First-principles data

According to r2SCAN+rVV10, polar orthorhombic (Pca21) ZrO2 with Ce on 6.25% of the cation sites (stress-free, one quasi-random Zr30Ce2O64 cell, single domain, axis 1 the long one and 3 along the polarization as counted from fluorite) (remark: not checked against measurements) has a piezoelectric constant d33 of -3.1 pm/V, a piezoelectric constant d31 of -2.3 pm/V, a piezoelectric constant d32 of -3.2 pm/V, a piezoelectric constant d15 of -2.6 pm/V, a piezoelectric constant d24 of 8.6 pm/V and a piezoelectric constant d33,f of a clamped film (along c) of -4.87 pm/V.
At the r²SCAN level, wurtzite-type GaN with scandium on 41.7% of the cation sites, segregated to every second (0001) plane (monodomain state, Ga28Sc20N48 cell at its equilibrium lattice parameters) (remark: the same calculation in r2SCAN+rVV10 missed its lab check) shows a piezoelectric constant d33 of 9.6 pm/V, a piezoelectric constant d31 of -3.8 pm/V, a piezoelectric constant d15 of -4.6 pm/V and a piezoelectric constant d33,f of a clamped film (along c) of 5.79 pm/V.
According to r2SCAN+rVV10, Mg and Nb co-doped wurtzite GaN (33.3% and 16.7% of cation sites, respectively) (zero stress, single Ga24Mg16Nb8N48 SQS, monodomain state) (remark: this method missed its lab check) has a piezoelectric constant d33 of 13.6 pm/V, a piezoelectric constant d31 of -4.7 pm/V, a piezoelectric constant d15 of -2.7 pm/V and a piezoelectric constant d33,f of a clamped film (along c) of 8.92 pm/V.
At the HSE level, polar o-Hf0.5Zr0.5O2 co-doped on the cation sublattice with Ba (6.25%) and Ta (12.5%) (zero external stress, one Hf13Zr13Ta4Ba2O64 SQS supercell, one domain, index 1 for the long axis and 3 for the polar axis, pointing along P relative to fluorite) (remark: not checked against measurements) shows a piezoelectric constant d33 of -3.8 pm/V, a piezoelectric constant d31 of -14.1 pm/V, a piezoelectric constant d32 of -3.2 pm/V, a piezoelectric constant d15 of -8.8 pm/V, a piezoelectric constant d24 of 3.7 pm/V and a piezoelectric constant d33,f of a clamped film (along c) of -6.80 pm/V.
At the LDA level, wurtzite Al0.75Sc0.25N doped with Ti (12.5% of cation sites), charge-compensated by cation vacancies (4.17% of cation sites) (zero stress, single Al28Sc12Ti6N48 SQS, monodomain state) (remark: the same calculation in r2SCAN+rVV10 missed its lab check; uncertain, as one strain is very soft; functionals disagree widely) shows a piezoelectric constant d33 of 392.7 pm/V.
At the GGA-PBEsol level, Zn and Ta co-doped wurtzite GaN (33.3% and 16.7% of cation sites, respectively) (zero stress, single Ga24Zn16Ta8N48 SQS, monodomain state) (remark: the same calculation in r2SCAN+rVV10 missed its lab check) shows a piezoelectric constant d33 of 8.8 pm/V, a piezoelectric constant d31 of -3.4 pm/V, a piezoelectric constant d15 of -2.7 pm/V and a piezoelectric constant d33,f of a clamped film (along c) of 5.92 pm/V.
According to LDA, AlN (wurtzite), Lu content 4.17% of cation sites (zero stress, single Al46Lu2N48 SQS, monodomain state) (remark: the same calculation in r2SCAN+rVV10 missed its lab check) has a piezoelectric constant d33 of 6.9 pm/V, a piezoelectric constant d31 of -2.9 pm/V, a piezoelectric constant d15 of -3.3 pm/V and a piezoelectric constant d33,f of a clamped film (along c) of 4.97 pm/V.
According to GGA-PBEsol, polar orthorhombic (Pca21) Hf0.75Zr0.25O2 with uncompensated vacancies on 1.56% of the O sites (stress-free, one quasi-random Hf24Zr8O63 cell, single domain, axis 1 the long one and 3 along the polarization as counted from fluorite) (remark: not checked against measurements) has a piezoelectric constant d33 of -2.8 pm/V, a piezoelectric constant d31 of -2.1 pm/V, a piezoelectric constant d32 of -2.1 pm/V, a piezoelectric constant d15 of -2.4 pm/V, a piezoelectric constant d24 of 8.0 pm/V and a piezoelectric constant d33,f of a clamped film (along c) of -4.21 pm/V.
At the HSE level, GaN (wurtzite), Sb content 25% of cation sites (zero stress, single Ga36Sb12N48 SQS, monodomain state) (remark: the same calculation in r2SCAN+rVV10 missed its lab check; functionals disagree widely) shows a piezoelectric constant d33 of -1.7 pm/V and a piezoelectric constant d33,f of a clamped film (along c) of -0.76 pm/V.
At the LDA level, Be and Ge co-doped wurtzite AlN (12.5% and 12.5% of cation sites, respectively) (zero stress, single Al36Be6Ge6N48 SQS, monodomain state) (remark: the same calculation in r2SCAN+rVV10 missed its lab check) shows a piezoelectric constant d33 of 5.2 pm/V, a piezoelectric constant d31 of -2.2 pm/V, a piezoelectric constant d15 of -2.9 pm/V and a piezoelectric constant d33,f of a clamped film (along c) of 3.92 pm/V.
According to GGA-PBEsol, polar orthorhombic (space group No. 29) Hf0.5Zr0.5O2 with Ge on 6.25% of cation sites and uncompensated V_O on 1.56% of the O sublattice (zero external stress, one Hf15Zr15Ge2O63 SQS supercell, one domain, index 1 for the long axis and 3 for the polar axis, pointing along P relative to fluorite) (remark: not checked against measurements) has a piezoelectric constant d33 of -2.8 pm/V, a piezoelectric constant d31 of -3.0 pm/V, a piezoelectric constant d32 of -2.3 pm/V, a piezoelectric constant d15 of -7.5 pm/V, a piezoelectric constant d24 of 12.1 pm/V and a piezoelectric constant d33,f of a clamped film (along c) of -4.52 pm/V.
According to LDA, wurtzite AlN with Y on 8.33% of the cation sites, with the dopants filling whole columns along c (stress-free, Al44Y4N48 cell, single domain) (remark: the same calculation in r2SCAN+rVV10 missed its lab check) has a piezoelectric constant d33 of 7.0 pm/V, a piezoelectric constant d31 of -3.0 pm/V, a piezoelectric constant d15 of -4.1 pm/V and a piezoelectric constant d33,f of a clamped film (along c) of 4.96 pm/V.